the reaction CH3OH* → CH2OH* + H* on Ru(0001) precovered with 11.8 O per nm², 1.02 nm² cell by harmonic transition-state theory on RPBE//rev-vdW-DF2 (remark: the barrier may be too high, as the path starts above the reactants' lowest state) -> log10 of the rate constant of the forward reaction in s⁻¹ at 200 °C 0.1, log10 of the rate constant of the forward reaction in s⁻¹ at 300 °C 2.4, log10 of the rate constant of the forward reaction in s⁻¹ at 400 °C 4.0, log₁₀(k_−1/s⁻¹), reverse step, per site with θ = 1 for each reacting adsorbate, T = 300 °C 8.5, common logarithm of the reaction probability per surface collision from the gas phase at 300 °C, layer blocking not included -14.9
the reaction MoH2(cyclo[C(CH2CH2)CHCHCHCH])(EtCp)* → MoH2(EtCp)* + cyclo[C(CH2CH2)CHCHCHCH]* on Mo(110) by harmonic transition-state theory on rev-vdW-DF2 (remark: this method missed its lab check on barriers; an adsorbate's ring lies on the surface, and has nearly left its metal) -> log10 of the rate constant of the forward reaction in s⁻¹ at 200 °C 10.3, log10 of the rate constant of the forward reaction in s⁻¹ at 300 °C 10.8, log10 of the rate constant of the forward reaction in s⁻¹ at 400 °C 11.2
the reaction Cu(P(CH3)3)(Cp)* + H* → Cu(P(CH3)3)* + CpH* on Al/Cu-terminated θ-CuAl2(101) by harmonic transition-state theory on r2SCAN+rVV10//rev-vdW-DF2 (remark: the same calculation in rev-vdW-DF2 missed its lab check on barriers; a bond is so stretched that an adsorbate may be little more than its pieces; only an estimate, as no saddle converged) -> log10 of the forward rate constant in s⁻¹ at 200 °C, per site at unit coverages 4.4, log10 of the forward rate constant in s⁻¹ at 300 °C, per site at unit coverages 5.8, log10 of the forward rate constant in s⁻¹ at 400 °C, per site at unit coverages 6.9
reaction Co(tmeda)Cl2* → CoCl2* + tmeda* on Co/Si-terminated CoSi(100) precovered with 5.1 CH3 per nm², 1.56 nm² cell, tmeda: tetramethylethylenediamine by harmonic transition-state theory on optB88-vdW//rev-vdW-DF2 (remark: the same calculation in rev-vdW-DF2 missed its lab check on clean surfaces' barriers; no saddle was found on the path; may be too fast, as any rise to the separated fragments isn't counted) -> log10 of the rate constant of the forward reaction in s⁻¹ at 200 °C 10.7, log10 of the rate constant of the forward reaction in s⁻¹ at 300 °C 11.5, log10 of the rate constant of the forward reaction in s⁻¹ at 400 °C 12.0, common logarithm of the reaction probability per surface collision from the gas phase at 300 °C, layer blocking not included 0.0